Simulation summary

| formula | symmetry | system | method | remark | result |
|---|---|---|---|---|---|
| (001)-oriented MoNaF6 surface | Fm-3m, No. 225 | t_film = 8.3 Å | optB88-vdW | - | largest spin moment on one atom 0.774 μB |
| VNbO5 | Pmn21, No. 31 | Mo substitutional on Nb, x_Mo = 25% | rMS-RPBEl | doubtful | theoretical widest gap near the Fermi level 1.425 eV |
| (010)-oriented Ga2In2STe5 surface | Cm, No. 8 | t_film = 4.2 Å | optPBE-vdW | - | electron affinity 4.49 eV |
| CuIr3 | P4/mmm, No. 123 | - | SOGGA | - | density of states within about 0.4 eV of the Fermi level 0.793 states/eV per atom; shear modulus (Hill average) 175.1 GPa; Young's modulus (Hill average) 444.5 GPa; elastic constant C11 627.6 GPa; elastic constant C12 155.3 GPa; elastic constant C13 240.3 GPa |
| PtHf2S6 | P-3m1, No. 164 | neutral Hf antisite on the Pt site, 36 atoms per supercell, pure elements as reference | HSE06+D3(BJ) | doubtful: it includes the strain energy of another functional's geometry | formation energy -3.34 eV |
| Sn2Ti2ZrS10 | - | Bi substitutional on S (next to 3 Ti) in a sheet, sublattice concentration 1/30 | N12 | - | theoretical gap between filled and empty levels 0.000 eV |
| wolframite-type indium orthotantalate | - | Pt substitutional on In, x_Pt = 12.5% | BEEF-vdW | doubtful | theoretical widest gap near the Fermi level 1.279 eV |
| PuB2C | R-3m, No. 166 | neutral C antisite on the B site, 24-atom host supercell | DFT (PBEsol) | - | density of states within about 0.4 eV of the Fermi level 1.286 states/eV per atom; spin polarisation near the Fermi level 81.17 %; net spin moment of the cell 27.95 μB; largest spin moment on one atom 4.268 μB |
| Al2Bi2BaO7 | R32, No. 155 | - | HSE06 hybrid DFT | - | theoretical widest gap near the Fermi level 4.644 eV; theoretical gap between filled and empty levels 4.644 eV |
| (110)-oriented Ni5Pt surface | P4/mmm, No. 123 | t_film = 5.5 Å | r2SCAN+rVV10 | - | density of states within about 0.2 eV of the Fermi level 1.358 states/eV per atom; spin polarisation near the Fermi level -71.62 %; largest spin moment on one atom 0.957 μB |
| Sc5Si2Te | Fmmm, No. 69 | neutral Si antisite on the Te site, 32 atoms per supercell, pure elements as reference | PET-MAD-S 1.6 (machine-learned potential) | - | formation energy 1.06 eV |
| W2TaTi | F-43m, No. 216 | - | AM05 | doubtful: it includes the strain energy of another functional's geometry | formation energy -0.03 eV/atom |
| MgCd3S4 | P-43m | - | PET-OMat-S (machine-learned potential) | - | volume 25.4 Å³/atom |
| (001)-oriented Zn2IrMg2 surface | C2/c, No. 15 | t_film = 6.6 Å | r2SCAN+SOC | - | work function 3.59 eV |
| LaYCoIn | Cmc21 | - | r2SCAN meta-GGA | - | volume 25.3 Å³/atom |
| (110)-oriented Co5GeSi4 surface | P4/m, No. 83 | t_film = 9.1 Å | BEEF-vdW | doubtful: it includes the strain energy of another functional's geometry | surface energy 1.51 J/m2 |